- Si(100)(2×1) with 0.5 ML OH and 0.5 ML H paired on each dimer, with OH confined to one side of the row, surface Si atom (bonded to H and 3 Si; 2.9 Å below the adsorbate-free surface's top heavy atom) beside reacted H2O2 (split into 2 × OH (on Si)), adsorbed at an areal density of 0.85/nm²: r2SCAN+rVV10 (remark: other products may be lower) bond length d(Si-H) 1.47 Å, shortest Si-Si bond distance 2.33 Å, Si-Si bond length (max) 2.34 Å
- β-Si3N4(0001) with 6.0 Si-H and 6.0 NH per nm², surface Si atom (bonded to H and 3 N; 0.1 Å below the surface's top heavy atom; one of 9 alike): r2SCAN+rVV10 bond length d(Si-H) 1.48 Å, length of the shortest silicon–nitrogen bond 1.71 Å, maximum Si–N bond length 1.73 Å
- Si0.5Ge0.5(100)(2×1) surface with one hydrogen atom bonded to each end of every dimer, surface Si atom (bonded to H and Ge, and to 2 O of the adsorbate; 0.9 Å above the adsorbate-free surface's top heavy atom) beside reacted RuO4 (split into O3Ru (on Ge and Si) and O (on Si)), adsorbed at an areal density of 0.82/nm²: r2SCAN+rVV10 (remark: one random arrangement of the alloy; other products may be lower) bond length d(Si-H) 1.49 Å, bond length d(Si-Ge) 2.37 Å, smallest r(Si–O) to the adsorbed species 1.62 Å, d_max(Si–O_ads) 1.65 Å
- (111)-oriented CoSi2 with a bare surface ending in the atomic planes Si, Co, Si, Si atom (bonded to 2 H and 2 N) of intact adsorbed SiH2(NHtBu)2, adsorbed at an areal density of 0.91/nm²: r2SCAN+rVV10 (remark: at best metastable, as a reacted form is lower) bond length d(Si-H) 1.48 Å, length of the shortest silicon–nitrogen bond 1.70 Å, maximum Si–N bond length 1.83 Å, height h above the top non-H atom of the adsorbate-free slab 2.8 Å
- NiSi(010) (clean surface, Pnma indexing, b = shortest axis), surface Si atom (bonded to H, 4 Ni and Si; 0.1 Å above the adsorbate-free surface's top heavy atom) beside reacted SiH4 (split into SiH3 (on Ni and Si) and H (on Si)), adsorbed at an areal density of 0.89/nm²: r2SCAN+rVV10 (remark: the thin slab distorts; the surface is metastable, as it has a lower form; other products may be lower) bond length d(Si-H) 1.50 Å, length of the shortest silicon–nickel bond 2.27 Å, maximum Si–Ni bond length 2.45 Å, silicon–silicon bond length 2.47 Å
- Ir(111) with one fcc-bound O atom per four top-layer Ir atoms (2×2 periodicity), Si atom (bonded to H and 3 C) of intact adsorbed SiHMe3, adsorbed at an areal density of 0.98/nm²: r2SCAN+rVV10 (remark: at best metastable, as a reacted form is lower) bond length d(Si-H) 1.60 Å, length of the shortest silicon–carbon bond 1.85 Å, maximum Si–C bond length 1.86 Å, height h above the top non-H atom of the adsorbate-free slab 1.9 Å
- dried a-SiO2 with strained, exposed Si atoms and 1.4 free OH groups per nm², Si atom (in HI2Si; bonded to H and 2 I, and to O of the surface) of reacted SiH2I2 (split into HI2Si (on O) and H (on Si)), adsorbed at an areal density of 0.69/nm²: r2SCAN+rVV10 (remark: one small patch, and a learned potential made the glass; the surface is metastable, as it has a lower form; other products may be lower) bond length d(Si-H) 1.47 Å, length of the shortest silicon–iodine bond 2.42 Å, maximum Si–I bond length 2.45 Å, interatomic distance of the Si-O bond (adsorbate to substrate) 1.63 Å, height h above the top non-H atom of the adsorbate-free slab 0.6 Å
- adsorbate-free Ru(0001), Si atom (in SiH; bonded to H, and to 3 Ru of the surface) of reacted SiH2 (split into SiH (on Ru) and H (on Ru)), adsorbed at an areal density of 0.99/nm²: r2SCAN+rVV10 (remark: other products may be lower) bond length d(Si-H) 1.49 Å, shortest Si–Ru bond length to the surface 2.36 Å, maximum bond length r_max(Si–Ru_surf) 2.37 Å, height h above the top non-H atom of the adsorbate-free slab 1.7 Å
- a-InGaZnO4 functionalized with OH at 6.9 groups/nm², Si atom (bonded to 3 H and N; one of 2 alike) of intact adsorbed trisilylamine, adsorbed at an areal density of 0.86/nm²: r2SCAN+rVV10 (remark: one small patch, and a learned potential made the glass; the surface is metastable, as it has a lower form; at best metastable, as a reacted form is lower) bond length d(Si-H) 1.49 Å, bond length d(Si-N) 1.74 Å, height h above the top non-H atom of the adsorbate-free slab 2.2 Å
- clean RuAl(110) surface, Si atom (in SiH; bonded to H, and to 2 Ru of the surface) of reacted SiH3 (split into SiH (on Ru) and 2 × H (on Ru)), adsorbed at an areal density of 1.00/nm²: r2SCAN+rVV10 (remark: other products may be lower) bond length d(Si-H) 1.50 Å, interatomic distance of the Si-Ru bond (adsorbate to substrate) 2.27 Å, height h above the top non-H atom of the adsorbate-free slab 1.8 Å
- adsorbate-free Mo(110), Si atom (bonded to H, and to 3 Mo of the surface) of intact adsorbed Si2H6, adsorbed at an areal density of 0.89/nm²: r2SCAN+rVV10 (remark: partly dissociated, with a bond stretched by over 18%; at best metastable, as a reacted form is lower) bond length d(Si-H) 1.48 Å, shortest Si–Mo bond length to the surface 2.48 Å, maximum bond length r_max(Si–Mo_surf) 2.56 Å, height h above the top non-H atom of the adsorbate-free slab 1.9 Å
- amorphous HfO2 with 6.7 OH per nm², Si atom (bonded to H and 3 C) of intact adsorbed SiHMe3, coverage 0.84 per nm²: r2SCAN+rVV10 (remark: one small patch, and a learned potential made the glass) bond length d(Si-H) 1.50 Å, length of the shortest silicon–carbon bond 1.86 Å, maximum Si–C bond length 1.87 Å, height h above the top non-H atom of the adsorbate-free slab -0.2 Å
- adsorbate-free Rh(111), Si atom (in SiH; bonded to H, and to 3 Rh of the surface) of reacted SiH2I2 (split into SiH (on Rh), H (on Rh) and 2 × I (on Rh)), adsorbed at an areal density of 1.01/nm²: r2SCAN+rVV10 (remark: other products may be lower) bond length d(Si-H) 1.49 Å, shortest Si–Rh bond length to the surface 2.27 Å, maximum bond length r_max(Si–Rh_surf) 2.29 Å, height h above the top non-H atom of the adsorbate-free slab 1.7 Å